First-principles data

Crystal; Space group; System; Functional; Remark; Result
TaSn2; Fddd; (011) surface, slab: large; RPBE; -; energy of oxygen adsorption with the revised Perdew–Burke–Ernzerhof (RPBE) functional -1.43 eV
orthorhombic niobium cobalt phosphide (NbCoP); Pnma, #62; (210) surface plane; RPBE; -; "energy of oxygen adsorption with the revised Perdew–Burke–Ernzerhof (RPBE) functional -0.68 eV; energy of carbon adsorption with the revised Perdew–Burke–Ernzerhof (RPBE) functional 2.27 eV; RPBE adsorption energy of C relative to that of O 2.95 eV"
tetragonal Fe2B; I4/mcm, #140; (101) surface plane, slab: large; RPBE; -; energy of oxygen adsorption with the revised Perdew–Burke–Ernzerhof (RPBE) functional -0.80 eV
Ni5SiBi; I4/mmm; (001) surface; RPBE; -; "energy of oxygen adsorption with the revised Perdew–Burke–Ernzerhof (RPBE) functional 1.65 eV; RPBE E_ad(OH) 0.74 eV; DFT-RPBE adsorption energy of atomic oxygen minus that of OH 0.91 eV"
orthorhombic intermetallic Pt2CuHg2; Cmmm, #65; (010) surface plane; RPBE; relaxed again to a volume 13% larger than its try's; "energy of oxygen adsorption with the revised Perdew–Burke–Ernzerhof (RPBE) functional 2.52 eV; RPBE E_ad(OOH) 4.06 eV; DFT-RPBE adsorption energy of atomic oxygen minus that of OOH -1.53 eV"
YPdAu; I4mm; (110) surface; RPBE; -; "energy of oxygen adsorption with the revised Perdew–Burke–Ernzerhof (RPBE) functional 0.34 eV; RPBE E_ad(CO) -0.72 eV; DFT-RPBE adsorption energy of atomic oxygen minus that of CO 1.06 eV"
fcc Fe; Fm-3m, #225; (111) surface plane; RPBE; -; energy of oxygen adsorption with the revised Perdew–Burke–Ernzerhof (RPBE) functional -0.90 eV
trigonal lead iridium oxide (PbIr2O6); P-31m, #162; (0001) surface plane; RPBE; relaxed again to a volume 9% larger than its try's; "energy of oxygen adsorption with the revised Perdew–Burke–Ernzerhof (RPBE) functional 3.35 eV; energy of chlorine adsorption with the revised Perdew–Burke–Ernzerhof (RPBE) functional 0.21 eV; RPBE adsorption energy of O relative to that of Cl 3.14 eV"
Fe7Pd3; C2/m; (010) surface, slab: large; RPBE; -; energy of oxygen adsorption with the revised Perdew–Burke–Ernzerhof (RPBE) functional -0.62 eV
BiPdTe; P3m1; (0001) surface; RPBE; relaxed again to a volume 10% larger than its try's; "energy of oxygen adsorption with the revised Perdew–Burke–Ernzerhof (RPBE) functional 1.36 eV; RPBE E_ad(OH) 0.49 eV; DFT-RPBE adsorption energy of atomic oxygen minus that of OH 0.86 eV"
HfPd; Pnma; -; RPBE; -; energy of oxygen adsorption with the revised Perdew–Burke–Ernzerhof (RPBE) functional -1.99 eV
orthorhombic intermetallic NiPt2AgAu; Cmmm, #65; (010) surface plane, slab: large; RPBE; -; "energy of oxygen adsorption with the revised Perdew–Burke–Ernzerhof (RPBE) functional 2.56 eV; RPBE E_ad(OOH) 4.26 eV; DFT-RPBE adsorption energy of atomic oxygen minus that of OOH -1.70 eV"
tetragonal intermetallic Pd2Cu; I4/mmm, #139; (103) surface plane; RPBE; -; "energy of oxygen adsorption with the revised Perdew–Burke–Ernzerhof (RPBE) functional 1.36 eV; RPBE E_ad(OH) 0.64 eV; DFT-RPBE adsorption energy of atomic oxygen minus that of OH 0.72 eV"
CuPt7Sn8Te8; P1; (001) surface; RPBE; -; "energy of oxygen adsorption with the revised Perdew–Burke–Ernzerhof (RPBE) functional 0.62 eV; RPBE E_ad(CO) -0.63 eV; DFT-RPBE adsorption energy of atomic oxygen minus that of CO 1.25 eV"
tetragonal intermetallic OsIr2; P4/mmm, #123; (113) surface plane; RPBE; -; "energy of oxygen adsorption with the revised Perdew–Burke–Ernzerhof (RPBE) functional 0.27 eV; energy of nitrogen adsorption with the revised Perdew–Burke–Ernzerhof (RPBE) functional -0.52 eV; RPBE adsorption energy of N relative to that of O -0.79 eV"
monoclinic lithium silver oxide (LiAg3O4); P2/m, #10; (001) surface plane, slab: large; RPBE; relaxed again into space group Pmmm, with a volume 11% larger than its try's; "energy of oxygen adsorption with the revised Perdew–Burke–Ernzerhof (RPBE) functional 3.11 eV; energy of chlorine adsorption with the revised Perdew–Burke–Ernzerhof (RPBE) functional -0.08 eV; RPBE adsorption energy of O relative to that of Cl 3.19 eV"